Relaxed structures from a DFT study of Ti at the coincidence interface of Ir(111) with Ta-terminated WC-type TaN(0001)

They can include metastable forms and reference structures, such as a clean host or a free molecule. Learned potentials proposed many of the starting structures, and made any amorphous part.

A periodic cell (Ir95N39Ta52Ti), relaxed in r2SCAN with the first 42 atoms held:
187
Lattice="10.8748 0 0 -5.4374 9.4178 0 -5.4374 3.1393 24.319" pbc="T T T"
N 0.795 2.905 20.418
N 3.692 3.577 20.423
N -1.303 5.081 20.423
N 1.629 5.771 20.401
N -6.347 6.482 20.418
N -0.437 7.926 20.418
N 2.497 8.655 20.423
N -4.267 4.31 20.462
N -3.405 7.219 20.454
N -5.475 9.406 20.454
N -2.546 10.105 20.454
N 0.405 10.814 20.462
N -7.564 11.607 20.462
Ta 5.283 3.018 21.908
Ta -2.583 3.983 21.908
Ta 0.355 4.648 21.879
Ta 3.238 5.229 21.879
Ta -4.751 5.972 21.906
Ta -1.693 6.804 21.905
Ta 1.294 7.435 21.879
Ta -6.691 8.131 21.905
Ta -3.809 8.91 21.89
Ta -0.793 9.563 21.906
Ta -8.689 10.312 21.908
Ta -5.882 11.196 21.906
Ta -3.043 11.796 21.905
Ir 1.629 5.771 24.042
Ir 0.355 3.316 24.122
Ir 3.125 3.526 24.098
Ir -1.063 5.597 24.098
Ir -6.483 5.896 24.122
Ir -5.123 8.137 24.125
Ir 0.139 8.101 24.122
Ir -8.05 8.189 24.098
Ir -2.482 8.158 24.125
Ir -3.821 10.435 24.125
Ir -3.694 5.772 24.177
Ir -6.584 10.38 24.177
Ir -1.148 10.579 24.177
Ir -2.432 3.304 24.312
Ir -5.079 3.487 24.312
Ir -9.352 10.521 24.312
Ir 3.025 1.806 2.127
Ir 5.731 1.825 2.098
Ir 0.287 1.902 2.133
Ir 8.432 1.878 2.098
Ir -1.116 4.22 2.102
Ir 1.651 4.201 2.089
Ir 4.345 4.168 2.101
Ir 7.037 4.191 2.098
Ir -2.503 6.544 2.127
Ir 0.258 6.538 2.09
Ir 5.651 6.543 2.134
Ir 2.978 6.575 2.088
Ir -1.051 8.868 2.133
Ir 1.658 8.924 2.101
Ir 4.364 8.962 2.127
Ir -3.808 8.91 2.203
Ir -1.095 1.091 4.307
Ir 4.376 1.052 4.306
Ir 7.079 1.056 4.314
Ir -2.451 3.431 4.313
Ir 0.273 3.437 4.324
Ir 2.983 3.414 4.327
Ir 5.695 3.407 4.313
Ir -3.831 5.751 4.306
Ir -1.089 5.777 4.326
Ir 1.629 5.771 4.309
Ir 4.327 5.764 4.323
Ir 0.285 8.111 4.324
Ir 2.993 8.122 4.327
Ir 1.63 1.07 4.357
Ir -5.175 8.122 4.357
Ir -2.443 8.12 4.357
Ir -1.092 2.62 6.529
Ir 4.327 2.64 6.524
Ir 7.067 2.631 6.514
Ir -2.432 4.999 6.525
Ir 5.717 4.991 6.528
Ir 0.259 9.702 6.528
Ir 2.99 9.673 6.524
Ir 1.614 2.64 6.557
Ir 0.274 4.988 6.567
Ir 2.984 4.99 6.566
Ir 1.627 7.335 6.566
Ir 4.349 7.324 6.556
Ir -3.798 7.352 6.561
Ir -1.077 7.35 6.558
Ir -5.164 9.68 6.56
Ir -2.465 9.7 6.561
Ir 2.948 1.847 8.745
Ir 8.419 1.793 8.698
Ir 5.664 1.879 8.698
Ir 7.115 4.223 8.698
Ir -2.43 6.59 8.745
Ir 4.366 8.875 8.745
Ir 0.256 1.802 8.762
Ir -1.064 4.174 8.752
Ir 1.637 4.192 8.793
Ir 4.358 4.237 8.752
Ir 0.258 6.553 8.793
Ir 2.991 6.566 8.793
Ir 5.752 6.566 8.763
Ti -3.809 8.91 8.812
Ir -1.121 8.945 8.764
Ir 1.591 8.9 8.752
Ir -2.419 3.324 10.871
Ir 5.769 3.49 10.87
Ir 1.533 10.497 10.87
Ir -3.697 5.748 11
Ir -6.602 10.394 10.998
Ir -1.128 10.587 10.998
Ir 0.33 3.36 11.056
Ir 3.075 3.519 11.087
Ir -1.046 5.643 11.087
Ir 4.366 5.853 11.057
Ir -5.154 8.106 11.066
Ir -2.441 8.146 11.064
Ir 0.189 8.101 11.058
Ir 2.854 8.15 11.088
Ir -3.833 10.478 11.065
Ir 1.629 5.771 11.179
Ta -0.456 1.775 13.286
Ta 2.403 2.38 13.3
Ta 5.294 3.019 13.285
Ta -2.588 3.975 13.284
Ta 0.349 4.647 13.326
Ta 3.242 5.226 13.326
Ta -4.743 5.966 13.287
Ta -1.695 6.797 13.3
Ta 1.293 7.441 13.326
Ta 4.178 8.137 13.3
Ta -3.808 8.911 13.278
Ta -0.79 9.576 13.287
Ta 2.18 10.322 13.284
N -2.122 2.186 14.74
N -4.266 4.316 14.74
N -3.408 7.22 14.733
N -5.474 9.408 14.734
N -2.546 10.103 14.734
N 0.399 10.813 14.741
N 0.795 2.904 14.778
N 3.693 3.574 14.775
N -1.306 5.082 14.775
N 1.628 5.771 14.798
N 4.527 6.482 14.778
N -0.437 7.927 14.778
N 2.498 8.658 14.775
Ta 2.467 2.382 16.167
Ta 5.391 3.103 16.161
Ta -2.564 3.847 16.16
Ta 0.369 4.57 16.178
Ta 3.298 5.281 16.178
Ta -4.659 6.009 16.162
Ta -1.726 6.739 16.167
Ta 1.218 7.462 16.178
Ta -6.731 8.192 16.167
Ta -3.809 8.91 16.153
Ta -0.871 9.626 16.163
Ta 2.058 10.364 16.161
Ta -5.897 11.097 16.162
N 0.792 2.872 17.599
N 3.724 3.582 17.599
N -4.236 4.317 17.599
N -1.314 5.051 17.599
N 1.629 5.771 17.599
N -6.318 6.496 17.599
N -3.4 7.219 17.596
N -0.464 7.944 17.599
N 2.476 8.68 17.599
N -5.478 9.401 17.596
N -2.549 10.11 17.596
N 0.382 10.837 17.599
N -7.573 11.576 17.598
Ta 5.391 3.102 19.037
Ta -2.564 3.847 19.037
Ta 0.369 4.57 19.022
Ta 3.298 5.281 19.022
Ta -4.658 6.008 19.033
Ta -1.726 6.739 19.03
Ta 1.218 7.462 19.022
Ta -6.731 8.192 19.03
Ta -3.809 8.91 19.032
Ta -0.871 9.626 19.033
Ta -8.816 10.364 19.037
Ta -5.898 11.097 19.033
Ta -2.97 11.8 19.03

A periodic cell (Ir95N39Ta52Ti), relaxed in r2SCAN with the first 42 atoms held:
187
Lattice="10.8748 0 0 -5.4374 9.4178 0 -5.4374 3.1393 24.319" pbc="T T T"
N 0.795 2.905 20.418
N 3.692 3.577 20.423
N -1.303 5.081 20.423
N 1.629 5.771 20.401
N -6.347 6.482 20.418
N -0.437 7.926 20.418
N 2.497 8.655 20.423
N -4.267 4.31 20.462
N -3.405 7.219 20.454
N -5.475 9.406 20.454
N -2.546 10.105 20.454
N 0.405 10.814 20.462
N -7.564 11.607 20.462
Ta 5.283 3.018 21.908
Ta -2.583 3.983 21.908
Ta 0.355 4.648 21.879
Ta 3.238 5.229 21.879
Ta -4.751 5.972 21.906
Ta -1.693 6.804 21.905
Ta 1.294 7.435 21.879
Ta -6.691 8.131 21.905
Ta -3.809 8.91 21.89
Ta -0.793 9.563 21.906
Ta -8.689 10.312 21.908
Ta -5.882 11.196 21.906
Ta -3.043 11.796 21.905
Ir 1.629 5.771 24.042
Ir 0.355 3.316 24.122
Ir 3.125 3.526 24.098
Ir -1.063 5.597 24.098
Ir -6.483 5.896 24.122
Ir -5.123 8.137 24.125
Ir 0.139 8.101 24.122
Ir -8.05 8.189 24.098
Ir -2.482 8.158 24.125
Ir -3.821 10.435 24.125
Ir -3.694 5.772 24.177
Ir -6.584 10.38 24.177
Ir -1.148 10.579 24.177
Ir -2.432 3.304 24.312
Ir -5.079 3.487 24.312
Ir -9.352 10.521 24.312
Ir 3.025 1.806 2.136
Ir 5.731 1.826 2.093
Ir 0.283 1.9 2.133
Ir 8.429 1.877 2.096
Ir -1.12 4.217 2.103
Ir 1.649 4.202 2.087
Ir 4.343 4.17 2.098
Ir 7.034 4.189 2.096
Ir -2.505 6.548 2.132
Ir 0.257 6.54 2.089
Ir 5.649 6.546 2.136
Ir 2.976 6.577 2.089
Ir -1.052 8.873 2.134
Ir 1.656 8.929 2.102
Ir 4.361 8.964 2.131
Ir -3.813 8.913 2.198
Ir -1.085 1.084 4.332
Ir 4.354 1.051 4.332
Ir 7.072 1.059 4.318
Ir -2.455 3.43 4.317
Ir 0.259 3.449 4.299
Ir 2.979 3.415 4.328
Ir 5.704 3.415 4.29
Ir -3.833 5.765 4.326
Ir -1.089 5.777 4.324
Ir 1.625 5.77 4.311
Ir 4.322 5.761 4.323
Ir -2.443 8.102 4.33
Ir 0.281 8.114 4.325
Ir 2.986 8.122 4.325
Ir 1.629 1.076 4.359
Ir -5.18 8.124 4.36
Ir -1.089 2.631 6.527
Ir 4.317 2.646 6.537
Ir 7.056 2.635 6.507
Ir -2.428 4.997 6.532
Ir 5.707 4.984 6.524
Ir -3.797 7.345 6.546
Ir 0.255 9.706 6.536
Ir 2.978 9.675 6.532
Ir 1.629 2.639 6.581
Ir 0.274 4.984 6.558
Ir 2.975 4.99 6.565
Ir 1.616 7.332 6.571
Ir 4.34 7.321 6.559
Ir -1.081 7.354 6.554
Ir -5.172 9.693 6.553
Ir -2.454 9.719 6.56
Ir 8.405 1.798 8.704
Ir 5.659 1.89 8.7
Ir 4.354 4.24 8.743
Ir 7.104 4.214 8.695
Ir -2.429 6.585 8.745
Ir 4.349 8.883 8.748
Ir 0.243 1.807 8.759
Ti 2.948 1.872 8.785
Ir -1.061 4.167 8.75
Ir 1.645 4.192 8.792
Ir 0.253 6.554 8.797
Ir 2.978 6.567 8.794
Ir 5.744 6.562 8.772
Ir -3.813 8.923 8.753
Ir 1.574 8.909 8.756
Ir -1.126 8.968 8.769
Ir -2.432 3.324 10.869
Ir 5.753 3.496 10.872
Ir 1.51 10.5 10.891
Ir -3.702 5.745 10.998
Ir -6.629 10.394 11.014
Ir -1.156 10.61 11.017
Ir 0.331 3.353 11.053
Ir 3.072 3.55 11.078
Ir -1.047 5.633 11.078
Ir 4.357 5.872 11.064
Ir -5.139 8.105 11.065
Ir 0.168 8.099 11.075
Ir -2.456 8.187 11.053
Ir 2.835 8.155 11.079
Ir -3.872 10.452 11.058
Ir 1.621 5.778 11.184
Ta -0.44 1.772 13.287
Ta 2.416 2.364 13.288
Ta 5.303 3.023 13.289
Ta -2.579 3.979 13.282
Ta 0.351 4.648 13.322
Ta 3.248 5.227 13.328
Ta -4.737 5.974 13.288
Ta -1.694 6.805 13.288
Ta 1.307 7.443 13.328
Ta 4.191 8.137 13.291
Ta -3.803 8.904 13.288
Ta -0.773 9.563 13.285
Ta 2.178 10.317 13.29
N -2.115 2.185 14.736
N -4.259 4.317 14.739
N -3.401 7.222 14.735
N -5.47 9.405 14.735
N -2.539 10.102 14.735
N 0.409 10.811 14.742
N 0.802 2.901 14.774
N 3.704 3.575 14.775
N -1.299 5.081 14.772
N 1.634 5.771 14.797
N 4.534 6.483 14.778
N -0.435 7.931 14.776
N 2.502 8.658 14.778
Ta 2.473 2.382 16.163
Ta 5.397 3.103 16.161
Ta -2.559 3.847 16.158
Ta 0.374 4.569 16.176
Ta 3.303 5.281 16.178
Ta -4.654 6.008 16.163
Ta -1.721 6.739 16.164
Ta 1.221 7.463 16.178
Ta -6.727 8.191 16.166
Ta -3.805 8.911 16.155
Ta -0.868 9.627 16.162
Ta 2.063 10.364 16.162
Ta -5.893 11.096 16.161
N 0.796 2.872 17.597
N 3.727 3.582 17.598
N -4.232 4.317 17.598
N -1.311 5.051 17.598
N 1.631 5.771 17.599
N -6.315 6.496 17.598
N -3.396 7.219 17.596
N -0.461 7.944 17.598
N 2.479 8.679 17.599
N -5.475 9.401 17.596
N -2.546 10.111 17.596
N 0.385 10.837 17.599
N -7.569 11.577 17.598
Ta 5.393 3.103 19.038
Ta -2.562 3.847 19.037
Ta 0.371 4.57 19.021
Ta 3.3 5.281 19.022
Ta -4.656 6.008 19.033
Ta -1.724 6.739 19.03
Ta 1.22 7.462 19.022
Ta -6.729 8.191 19.03
Ta -3.807 8.91 19.033
Ta -0.87 9.626 19.033
Ta -8.815 10.364 19.038
Ta -5.896 11.097 19.032
Ta -2.969 11.8 19.029

A periodic cell (Ir95N39Ta52Ti), relaxed in r2SCAN with the first 42 atoms held:
187
Lattice="10.8748 0 0 -5.4374 9.4178 0 -5.4374 3.1393 24.319" pbc="T T T"
N 0.795 2.905 20.418
N 3.692 3.577 20.423
N -1.303 5.081 20.423
N 1.629 5.771 20.401
N -6.347 6.482 20.418
N -0.437 7.926 20.418
N 2.497 8.655 20.423
N -4.267 4.31 20.462
N -3.405 7.219 20.454
N -5.475 9.406 20.454
N -2.546 10.105 20.454
N 0.405 10.814 20.462
N -7.564 11.607 20.462
Ta 5.283 3.018 21.908
Ta -2.583 3.983 21.908
Ta 0.355 4.648 21.879
Ta 3.238 5.229 21.879
Ta -4.751 5.972 21.906
Ta -1.693 6.804 21.905
Ta 1.294 7.435 21.879
Ta -6.691 8.131 21.905
Ta -3.809 8.91 21.89
Ta -0.793 9.563 21.906
Ta -8.689 10.312 21.908
Ta -5.882 11.196 21.906
Ta -3.043 11.796 21.905
Ir 1.629 5.771 24.042
Ir 0.355 3.316 24.122
Ir 3.125 3.526 24.098
Ir -1.063 5.597 24.098
Ir -6.483 5.896 24.122
Ir -5.123 8.137 24.125
Ir 0.139 8.101 24.122
Ir -8.05 8.189 24.098
Ir -2.482 8.158 24.125
Ir -3.821 10.435 24.125
Ir -3.694 5.772 24.177
Ir -6.584 10.38 24.177
Ir -1.148 10.579 24.177
Ir -2.432 3.304 24.312
Ir -5.079 3.487 24.312
Ir -9.352 10.521 24.312
Ir 3.028 1.808 2.128
Ir 5.731 1.826 2.096
Ir 0.283 1.904 2.135
Ir 8.427 1.881 2.095
Ir -1.12 4.218 2.098
Ir 1.652 4.201 2.085
Ir 4.348 4.167 2.1
Ir 7.036 4.189 2.096
Ir -2.504 6.54 2.128
Ir 0.256 6.538 2.094
Ir 5.653 6.542 2.136
Ir 2.978 6.576 2.086
Ir -1.052 8.871 2.134
Ir 1.656 8.929 2.096
Ir 4.36 8.963 2.131
Ir -3.804 8.906 2.199
Ir 4.362 1.045 4.331
Ir -1.084 1.084 4.328
Ir 7.078 1.055 4.315
Ir -2.449 3.433 4.316
Ir 0.274 3.432 4.301
Ir 2.98 3.419 4.326
Ir 5.695 3.41 4.314
Ir -3.826 5.767 4.332
Ir -1.084 5.779 4.329
Ir 1.626 5.773 4.311
Ir 4.322 5.764 4.323
Ir -2.452 8.124 4.334
Ir 0.288 8.108 4.324
Ir 2.999 8.129 4.303
Ir 1.628 1.075 4.353
Ir -5.18 8.121 4.356
Ir -1.089 2.63 6.528
Ir 4.322 2.649 6.529
Ir 7.07 2.631 6.51
Ir 1.607 2.651 6.548
Ir -2.417 4.999 6.534
Ir 5.71 4.992 6.534
Ir -3.793 7.34 6.546
Ir 4.333 7.324 6.549
Ir -2.456 9.701 6.542
Ir 0.265 9.692 6.533
Ir 2.981 9.664 6.522
Ir 0.276 5.004 6.578
Ir 2.97 4.997 6.567
Ir -1.062 7.343 6.568
Ir 1.615 7.33 6.573
Ir -5.178 9.689 6.553
Ir 8.411 1.797 8.7
Ir 2.959 1.856 8.745
Ir 5.668 1.88 8.695
Ir 7.117 4.217 8.699
Ir -2.414 6.571 8.742
Ir -3.806 8.904 8.749
Ir 4.341 8.872 8.745
Ir 0.248 1.817 8.766
Ir -1.062 4.18 8.756
Ir 1.638 4.201 8.795
Ir 4.354 4.245 8.75
Ti 0.258 6.547 8.838
Ir 2.969 6.56 8.793
Ir 5.746 6.557 8.769
Ir -1.116 8.95 8.761
Ir 1.573 8.896 8.751
Ir -2.425 3.315 10.88
Ir 5.768 3.49 10.867
Ir 1.525 10.502 10.879
Ir -3.69 5.735 11.013
Ir -5.128 8.099 11.047
Ir 0.183 8.124 11.048
Ir -6.615 10.389 10.999
Ir -1.124 10.596 11.004
Ir 0.334 3.36 11.061
Ir 3.084 3.53 11.09
Ir -1.062 5.608 11.109
Ir 4.366 5.863 11.068
Ir 2.834 8.148 11.08
Ir -2.439 8.16 11.059
Ir -3.843 10.462 11.05
Ir 1.643 5.759 11.172
Ta -0.449 1.77 13.284
Ta 2.399 2.37 13.293
Ta 5.295 3.022 13.284
Ta -2.583 3.975 13.287
Ta 0.347 4.65 13.33
Ta 3.245 5.22 13.328
Ta -4.744 5.975 13.288
Ta -1.696 6.822 13.297
Ta 1.293 7.436 13.325
Ta 4.186 8.136 13.287
Ta -3.809 8.913 13.282
Ta -0.798 9.575 13.292
Ta 2.181 10.315 13.286
N -2.12 2.186 14.737
N -4.264 4.318 14.738
N -3.408 7.221 14.734
N -5.474 9.406 14.733
N -2.545 10.104 14.736
N 0.399 10.814 14.739
N 0.795 2.9 14.778
N 3.696 3.575 14.775
N -1.304 5.081 14.776
N 1.628 5.771 14.8
N 4.529 6.483 14.778
N -0.438 7.928 14.783
N 2.496 8.656 14.773
Ta 2.468 2.382 16.166
Ta 5.392 3.103 16.16
Ta -2.563 3.847 16.16
Ta 0.37 4.569 16.179
Ta 3.299 5.281 16.179
Ta -4.658 6.009 16.163
Ta -1.725 6.739 16.167
Ta 1.218 7.462 16.178
Ta -6.732 8.191 16.164
Ta -3.809 8.91 16.154
Ta -0.871 9.627 16.164
Ta 2.058 10.364 16.16
Ta -5.897 11.096 16.161
N 0.793 2.871 17.598
N 3.724 3.582 17.599
N -4.236 4.317 17.599
N -1.314 5.051 17.599
N 1.629 5.771 17.6
N -6.318 6.497 17.598
N -3.399 7.219 17.596
N -0.463 7.944 17.599
N 2.477 8.679 17.598
N -5.479 9.401 17.595
N -2.549 10.11 17.597
N 0.383 10.837 17.599
N -7.573 11.576 17.598
Ta 5.392 3.103 19.038
Ta -2.564 3.847 19.037
Ta 0.369 4.57 19.022
Ta 3.299 5.281 19.022
Ta -4.657 6.008 19.033
Ta -1.726 6.739 19.03
Ta 1.218 7.462 19.022
Ta -6.731 8.192 19.03
Ta -3.809 8.91 19.033
Ta -0.871 9.626 19.033
Ta -8.816 10.364 19.037
Ta -5.898 11.096 19.032
Ta -2.97 11.8 19.03

A periodic cell (Ir95N39Ta52Ti), relaxed in r2SCAN with the first 42 atoms held:
187
Lattice="10.8748 0 0 -5.4374 9.4178 0 -5.4374 3.1393 24.319" pbc="T T T"
N 0.795 2.905 20.418
N 3.692 3.577 20.423
N -1.303 5.081 20.423
N 1.629 5.771 20.401
N -6.347 6.482 20.418
N -0.437 7.926 20.418
N 2.497 8.655 20.423
N -4.267 4.31 20.462
N -3.405 7.219 20.454
N -5.475 9.406 20.454
N -2.546 10.105 20.454
N 0.405 10.814 20.462
N -7.564 11.607 20.462
Ta 5.283 3.018 21.908
Ta -2.583 3.983 21.908
Ta 0.355 4.648 21.879
Ta 3.238 5.229 21.879
Ta -4.751 5.972 21.906
Ta -1.693 6.804 21.905
Ta 1.294 7.435 21.879
Ta -6.691 8.131 21.905
Ta -3.809 8.91 21.89
Ta -0.793 9.563 21.906
Ta -8.689 10.312 21.908
Ta -5.882 11.196 21.906
Ta -3.043 11.796 21.905
Ir 1.629 5.771 24.042
Ir 0.355 3.316 24.122
Ir 3.125 3.526 24.098
Ir -1.063 5.597 24.098
Ir -6.483 5.896 24.122
Ir -5.123 8.137 24.125
Ir 0.139 8.101 24.122
Ir -8.05 8.189 24.098
Ir -2.482 8.158 24.125
Ir -3.821 10.435 24.125
Ir -3.694 5.772 24.177
Ir -6.584 10.38 24.177
Ir -1.148 10.579 24.177
Ir -2.432 3.304 24.312
Ir -5.079 3.487 24.312
Ir -9.352 10.521 24.312
Ir 3.03 1.81 2.127
Ir 5.732 1.83 2.093
Ir 0.288 1.9 2.138
Ir 8.433 1.882 2.096
Ir -1.119 4.224 2.1
Ir 1.654 4.205 2.088
Ir 4.348 4.172 2.102
Ir 7.035 4.195 2.097
Ir -2.504 6.546 2.128
Ir 0.259 6.543 2.086
Ir 5.655 6.546 2.137
Ir 2.981 6.578 2.089
Ir -1.051 8.874 2.141
Ir 1.659 8.93 2.097
Ir 4.365 8.965 2.13
Ir -3.806 8.911 2.199
Ir -1.082 1.087 4.33
Ir 1.623 1.091 4.333
Ir 4.364 1.051 4.331
Ir 7.091 1.07 4.291
Ir -2.449 3.435 4.314
Ir 0.276 3.446 4.321
Ir 2.986 3.421 4.327
Ir 5.698 3.412 4.316
Ir -3.825 5.773 4.333
Ir -1.085 5.769 4.302
Ir 1.629 5.779 4.31
Ir 4.328 5.769 4.322
Ir 0.288 8.119 4.323
Ir 2.991 8.128 4.326
Ir -5.173 8.128 4.359
Ir -2.434 8.125 4.358
Ir -1.088 2.634 6.535
Ir 7.068 2.632 6.505
Ir 4.331 2.652 6.532
Ir -2.416 5.005 6.523
Ir 5.718 4.994 6.535
Ir -5.164 9.698 6.546
Ir 0.259 9.703 6.542
Ir 2.981 9.682 6.523
Ir 1.619 2.647 6.55
Ir 0.279 4.999 6.555
Ir 2.981 5.002 6.568
Ir 1.625 7.346 6.567
Ir 4.346 7.334 6.56
Ir -3.786 7.35 6.556
Ir -1.066 7.365 6.564
Ir -2.432 9.706 6.568
Ir 8.413 1.806 8.697
Ir 2.969 1.868 8.741
Ir 5.662 1.884 8.698
Ir -1.056 4.189 8.746
Ir 7.12 4.225 8.702
Ir -2.412 6.59 8.741
Ir 4.357 8.887 8.747
Ir 0.261 1.811 8.769
Ir 1.645 4.209 8.797
Ir 4.363 4.245 8.752
Ir 0.267 6.558 8.79
Ir 2.986 6.579 8.795
Ir 5.763 6.569 8.774
Ir -3.785 8.916 8.75
Ir 1.576 8.91 8.755
Ti -1.1 8.954 8.8
Ir -2.415 3.342 10.865
Ir 5.777 3.518 10.886
Ir 1.528 10.518 10.871
Ir 0.337 3.374 11.047
Ir -3.684 5.762 11.015
Ir -6.609 10.408 10.994
Ir -1.118 10.641 11.025
Ir 3.083 3.547 11.088
Ir -1.034 5.671 11.071
Ir 4.366 5.883 11.065
Ir -5.13 8.117 11.064
Ir 0.192 8.127 11.054
Ir -2.449 8.19 11.065
Ir 2.847 8.165 11.088
Ir -3.835 10.476 11.055
Ir 1.634 5.79 11.185
Ta -0.453 1.766 13.284
Ta 2.392 2.369 13.292
Ta 5.286 3.013 13.287
Ta -2.593 3.965 13.284
Ta 0.344 4.643 13.323
Ta 3.242 5.219 13.328
Ta -4.744 5.969 13.29
Ta -1.704 6.785 13.299
Ta 1.294 7.432 13.326
Ta 4.181 8.128 13.295
Ta -3.825 8.904 13.287
Ta -0.812 9.55 13.287
Ta 2.178 10.304 13.281
N -2.127 2.176 14.735
N -4.27 4.309 14.738
N -3.414 7.214 14.737
N -5.478 9.401 14.737
N -2.551 10.097 14.733
N 0.393 10.802 14.733
N 0.79 2.897 14.777
N 3.692 3.571 14.775
N -1.311 5.072 14.775
N 1.625 5.767 14.796
N 4.526 6.478 14.781
N -0.447 7.918 14.782
N 2.491 8.647 14.775
Ta 2.465 2.378 16.165
Ta 5.388 3.097 16.16
Ta -2.568 3.84 16.159
Ta 0.367 4.564 16.177
Ta 3.296 5.276 16.179
Ta -4.662 6.003 16.164
Ta -1.73 6.733 16.167
Ta 1.214 7.457 16.178
Ta -6.735 8.186 16.167
Ta -3.813 8.906 16.156
Ta -0.875 9.621 16.162
Ta 2.054 10.358 16.158
Ta -5.902 11.092 16.162
N 0.791 2.869 17.598
N 3.721 3.579 17.599
N -4.238 4.313 17.598
N -1.317 5.047 17.599
N 1.626 5.767 17.599
N -6.32 6.493 17.599
N -3.402 7.216 17.597
N -0.466 7.94 17.599
N 2.474 8.676 17.599
N -5.481 9.398 17.596
N -2.552 10.107 17.596
N 0.38 10.833 17.597
N -7.576 11.573 17.597
Ta 5.39 3.1 19.037
Ta -2.565 3.845 19.037
Ta 0.368 4.568 19.022
Ta 3.297 5.279 19.022
Ta -4.659 6.006 19.033
Ta -1.727 6.737 19.031
Ta 1.217 7.461 19.022
Ta -6.732 8.19 19.031
Ta -3.81 8.909 19.033
Ta -0.872 9.624 19.033
Ta -8.818 10.362 19.037
Ta -5.899 11.095 19.033
Ta -2.971 11.798 19.03
